DFT results

## Ag₈InGaSn₂Sb₄ in #42
PBEsol results
remark: doubtful: the cell and its end members may not have kept one structure
ΔE_mix vs. Pmm2 Ag₄InSnSb₂ and Pmm2 Ag₄GaSnSb₂: 2.426 meV/atom